Computed values

Calculations on the reaction Ni(Me-amd)2(g) + 4 Zn(C2H5)2(g) → Ni(s) + 4 Zn(g) + 10 C2H4(g) + 4 HCN(g) + 7 H2(g) (Me-amd: N,N'-dimethylacetamidinate) with RPBE//rev-vdW-DF2 (remark: this method missed its lab check, putting depositions too far uphill) yield an electronic reaction energy of 12.80 eV, a reaction free energy with each gas at 1 bar (200 °C) of -2.04 eV, a reaction free energy with each gas at 1 bar (300 °C) of -4.67 eV and a reaction free energy with each gas at 1 bar (400 °C) of -7.30 eV.
Calculations on the reaction Mo((CH3)3CN)2(N(CH3)2)2(g) + 2 SiH2I2(g) → MoSi2(s) + 2 CH3C(CH2)CH3(g) + 2 CH3NCH2(g) + 4 H2(g) + 2 I2(g) + N2(g) with optB88-vdW//rev-vdW-DF2 (remark: this method missed its lab check, putting depositions too far uphill) yield an electronic reaction energy of 5.32 eV, a reaction free energy with each gas at 1 bar (200 °C) of -0.62 eV, a reaction free energy with each gas at 1 bar (300 °C) of -1.68 eV and a reaction free energy with each gas at 1 bar (400 °C) of -2.74 eV.
Calculations on the reaction Zr(N(CH3)2)4(g) → Zr(s) + 4 CH3NCH2(g) + 2 H2(g) with r2SCAN+rVV10//rev-vdW-DF2 (remark: this method missed its lab check, putting depositions too far uphill) yield an electronic reaction energy of 7.20 eV, a reaction free energy with each gas at 1 bar (200 °C) of 3.20 eV, a reaction free energy with each gas at 1 bar (300 °C) of 2.50 eV and a reaction free energy with each gas at 1 bar (400 °C) of 1.80 eV.
Calculations on the reaction 1/2 [RuCl2(CO)3]2(g) + 2/3 AlH3(N(CH3)3)(g) → Ru(s) + 2/3 AlCl3(g) + 2/3 N(CH3)3(g) + 3 CO(g) + H2(g) with optB88-vdW//rev-vdW-DF2 (remark: this method missed its lab check, putting depositions too far uphill) yield an electronic reaction energy of 1.23 eV, a reaction free energy with each gas at 1 bar (200 °C) of -1.84 eV, a reaction free energy with each gas at 1 bar (300 °C) of -2.43 eV and a reaction free energy with each gas at 1 bar (400 °C) of -3.01 eV.
Calculations on the reaction 1/2 W(s) + SiH4(g) → 1/2 WSi2(s) + 2 H2(g) with rev-vdW-DF2 (remark: not checked against measurements) yield an electronic reaction energy of -0.68 eV, a reaction free energy with each gas at 1 bar (200 °C) of -1.17 eV, a reaction free energy with each gas at 1 bar (300 °C) of -1.27 eV and a reaction free energy with each gas at 1 bar (400 °C) of -1.36 eV.
Calculations on the reaction 1/2 [ScBr3]2(g) + 5/2 SiH3CH3(g) → ScSi(s) + 3/2 SiBr2(g) + 5/2 H2(g) + 5/2 CH4(g) with rev-vdW-DF2 (remark: this method missed its lab check, putting depositions too far uphill) yield an electronic reaction energy of 2.46 eV, a reaction free energy with each gas at 1 bar (200 °C) of 0.52 eV, a reaction free energy with each gas at 1 bar (300 °C) of 0.13 eV and a reaction free energy with each gas at 1 bar (400 °C) of -0.26 eV.
Calculations on conversion of one WCl6(g) with 6 Zn(C2H5)2(g) to W(s), releasing 6 Zn(C2H5)Cl(g), 6 C2H4(g) and 3 H2(g) with optB88-vdW//rev-vdW-DF2 (remark: this method missed its lab check, putting depositions too far uphill) yield an electronic reaction energy of 0.50 eV, a reaction free energy with each gas at 1 bar (200 °C) of -5.76 eV, a reaction free energy with each gas at 1 bar (300 °C) of -6.88 eV and a reaction free energy with each gas at 1 bar (400 °C) of -7.99 eV.
Calculations on the reaction 23/2 NiAl(s) + Ni(iPr-amd)2(g) → 5/2 Ni5Al3(s) + 4 AlN(s) + 15/2 C(s) + 17/2 CH4(g) (iPr-amd: N,N'-diisopropylacetamidinate) with r2SCAN+rVV10//rev-vdW-DF2 (remark: this method missed its lab check, putting depositions too far uphill) yield an electronic reaction energy of -13.22 eV, a reaction free energy with each gas at 1 bar (200 °C) of -18.09 eV, a reaction free energy with each gas at 1 bar (300 °C) of -18.94 eV and a reaction free energy with each gas at 1 bar (400 °C) of -19.77 eV.
With RPBE//rev-vdW-DF2, we obtain for the reaction 3/2 Mo2N(s) + MoOCl4(g) → 2 MoCl2(s) + 1/2 MoO2(s) + 3/2 MoN(s) (remark: this method missed its lab check, putting depositions too far uphill) an electronic reaction energy of -1.34 eV, a reaction free energy with each gas at 1 bar (200 °C) of -0.06 eV, a reaction free energy with each gas at 1 bar (300 °C) of 0.19 eV and a reaction free energy with each gas at 1 bar (400 °C) of 0.44 eV.
Calculations on the reaction Ti(CH3)2Cp2(g) + 1/2 Si2H6(g) → TiSi(s) + 16/7 CpH(g) + 3/2 H2(g) + 4/7 CH4(g) with optB88-vdW//rev-vdW-DF2 (remark: this method missed its lab check, putting depositions too far uphill) yield an electronic reaction energy of 0.72 eV, a reaction free energy with each gas at 1 bar (200 °C) of -1.19 eV, a reaction free energy with each gas at 1 bar (300 °C) of -1.55 eV and a reaction free energy with each gas at 1 bar (400 °C) of -1.91 eV.
With rev-vdW-DF2, we obtain for the reaction Co(EtCp)2(g) + Si2Cl6(g) + 8 H2(g) → CoSi2(s) + 7 C2H4(g) + 6 HCl(g) (remark: this method missed its lab check, putting depositions too far uphill) an electronic reaction energy of 4.90 eV, a reaction free energy with each gas at 1 bar (200 °C) of 2.32 eV, a reaction free energy with each gas at 1 bar (300 °C) of 1.68 eV and a reaction free energy with each gas at 1 bar (400 °C) of 1.07 eV.
With RPBE//rev-vdW-DF2, we obtain for the reaction Cu(P(CH3)3)Cp(g) + 1/3 NH3(g) → Cu(s) + CpH(g) + P(CH3)3(g) + 1/6 N2(g) (remark: this method missed its lab check, putting depositions too far uphill) an electronic reaction energy of -0.10 eV, a reaction free energy with each gas at 1 bar (200 °C) of -0.69 eV, a reaction free energy with each gas at 1 bar (300 °C) of -0.79 eV and a reaction free energy with each gas at 1 bar (400 °C) of -0.89 eV.
Calculations on the reaction 4 Ru(Me-amd)2(CO)2(g) + 3 SiCl4(g) + 10 H2(g) → Ru4Si3(s) + 8 CH3NCCH2(g) + 4 C2H4(g) + 8 CO(g) + 12 HCl(g) + 8 NH3(g) (Me-amd: N,N'-dimethylacetamidinate) with r2SCAN+rVV10//rev-vdW-DF2 (remark: this method missed its lab check, putting depositions too far uphill) yield an electronic reaction energy of 26.38 eV, a reaction free energy with each gas at 1 bar (200 °C) of 7.69 eV, a reaction free energy with each gas at 1 bar (300 °C) of 4.01 eV and a reaction free energy with each gas at 1 bar (400 °C) of 0.37 eV.
Calculations on the reaction TiF4(g) + 4 SiCl4(g) + 8 H2(g) → TiSi2(s) + 2 SiF2(g) + 16 HCl(g) with r2SCAN+rVV10//rev-vdW-DF2 (remark: this method missed its lab check, putting depositions too far uphill) yield an electronic reaction energy of 15.49 eV, a reaction free energy with each gas at 1 bar (200 °C) of 11.34 eV, a reaction free energy with each gas at 1 bar (300 °C) of 10.49 eV and a reaction free energy with each gas at 1 bar (400 °C) of 9.65 eV.
With optB88-vdW//rev-vdW-DF2, we obtain for the reaction Pt(CH3)3Cp(g) + 16 N2O(g) → Pt(s) + 8 CO2(g) + 7 H2(g) + 16 N2(g) (remark: this method missed its lab check, putting depositions too far uphill) an electronic reaction energy of -38.28 eV, a reaction free energy with each gas at 1 bar (200 °C) of -49.08 eV, a reaction free energy with each gas at 1 bar (300 °C) of -50.93 eV and a reaction free energy with each gas at 1 bar (400 °C) of -52.83 eV.
Calculations on the reaction MoF6(g) + 3/2 H2(g) + NH3(g) → MoN(s) + 6 HF(g) with r2SCAN+rVV10//rev-vdW-DF2 (remark: this method missed its lab check, putting depositions too far uphill) yield an electronic reaction energy of 1.36 eV, a reaction free energy with each gas at 1 bar (200 °C) of -0.27 eV, a reaction free energy with each gas at 1 bar (300 °C) of -0.62 eV and a reaction free energy with each gas at 1 bar (400 °C) of -0.97 eV.
Calculations on the reaction 2 MoF5(g) + 10/3 (CH3)3CNH2(g) → Mo2N(s) + 10/3 CH3C(CH2)CH3(g) + 7/6 N2(g) + 10 HF(g) with rev-vdW-DF2 (remark: this method missed its lab check, putting depositions too far uphill) yield an electronic reaction energy of 5.23 eV, a reaction free energy with each gas at 1 bar (200 °C) of -1.44 eV, a reaction free energy with each gas at 1 bar (300 °C) of -2.68 eV and a reaction free energy with each gas at 1 bar (400 °C) of -3.93 eV.
Calculations on the reaction 2 Ni(iPr-dad)2(g) + 3/2 [Al(N(CH3)2)3]2(g) → Ni2Al3(s) + 9 CH3NCH2(g) + 8 CH3CCH(g) + 8 HCN(g) + 33/2 H2(g) (iPr-dad: 1,4-diisopropyl-1,4-diazabutadiene) with rev-vdW-DF2 (remark: this method missed its lab check, putting depositions too far uphill) yield an electronic reaction energy of 45.62 eV, a reaction free energy with each gas at 1 bar (200 °C) of 11.69 eV, a reaction free energy with each gas at 1 bar (300 °C) of 5.80 eV and a reaction free energy with each gas at 1 bar (400 °C) of -0.11 eV.
Calculations on the reaction ZrF4(g) + 2 Si2H6(g) → ZrSi2(s) + 2 SiF2(g) + 6 H2(g), per ZrF4 consumed with optB88-vdW//rev-vdW-DF2 (remark: this method missed its lab check, putting depositions too far uphill) yield an electronic reaction energy of 1.93 eV, a reaction free energy with each gas at 1 bar (200 °C) of -0.97 eV, a reaction free energy with each gas at 1 bar (300 °C) of -1.51 eV and a reaction free energy with each gas at 1 bar (400 °C) of -2.06 eV.
Calculations on the reaction Mo(CH2CHCH2)Cp(CO)2(g) + 7 O2(g) → Mo(s) + 6 CO2(g) + 4 CO(g) + 5 H2(g) with r2SCAN+rVV10//rev-vdW-DF2 (remark: this method missed its lab check, putting depositions too far uphill) yield an electronic reaction energy of -22.65 eV, a reaction free energy with each gas at 1 bar (200 °C) of -27.86 eV, a reaction free energy with each gas at 1 bar (300 °C) of -28.76 eV and a reaction free energy with each gas at 1 bar (400 °C) of -29.67 eV.
With RPBE//rev-vdW-DF2, we obtain for the reaction Ni(CH2CHCH2)2(g) + 2 SiH2I2(g) → NiSi(s) + SiI4(g) + 2 C2H4(g) + C2H2(g) + 2 H2(g) (remark: this method missed its lab check, putting depositions too far uphill) an electronic reaction energy of 0.82 eV, a reaction free energy with each gas at 1 bar (200 °C) of -1.17 eV, a reaction free energy with each gas at 1 bar (300 °C) of -1.55 eV and a reaction free energy with each gas at 1 bar (400 °C) of -1.92 eV.
Calculations on the reaction 5 Ti(CH3)2Cp2(g) + 9 SiH2I2(g) → Ti5Si3(s) + 10 CpH(g) + 6 SiHI3(g) + 5 C2H4(g) + 6 H2(g) with optB88-vdW//rev-vdW-DF2 (remark: this method missed its lab check, putting depositions too far uphill) yield an electronic reaction energy of 8.54 eV, a reaction free energy with each gas at 1 bar (200 °C) of -0.74 eV, a reaction free energy with each gas at 1 bar (300 °C) of -2.53 eV and a reaction free energy with each gas at 1 bar (400 °C) of -4.28 eV.
Calculations on the reaction Ni(iPr-dad)2(g) + 2 SiH2Cl2(g) → NiSi2(s) + 2 iPr-dad(g) + 4 HCl(g) (iPr-dad: 1,4-diisopropyl-1,4-diazabutadiene) with optB88-vdW//rev-vdW-DF2 (remark: this method missed its lab check, putting depositions too far uphill) yield an electronic reaction energy of 3.13 eV, a reaction free energy with each gas at 1 bar (200 °C) of 0.82 eV, a reaction free energy with each gas at 1 bar (300 °C) of 0.37 eV and a reaction free energy with each gas at 1 bar (400 °C) of -0.08 eV.
Calculations on the reaction TaI5(g) + 3/2 [AlI3]2(g) + 7 H2(g) → Al3Ta(s) + 14 HI(g) with rev-vdW-DF2 (remark: this method missed its lab check, putting depositions too far uphill) yield an electronic reaction energy of 11.76 eV, a reaction free energy with each gas at 1 bar (200 °C) of 8.10 eV, a reaction free energy with each gas at 1 bar (300 °C) of 7.43 eV and a reaction free energy with each gas at 1 bar (400 °C) of 6.78 eV.